With r2SCAN on HSE06 geometries, we obtain for Hf-site Ta paired with Hf-site Y in monoclinic HfO2 (defect charge -1, electron spin 1/2, point symmetry ~C1) a total hafnium spin population of 0.10 electrons, a total oxygen spin population of 0.26 electrons, a total tantalum spin population of 0.64 electrons and a total yttrium spin population of 0.00 electrons.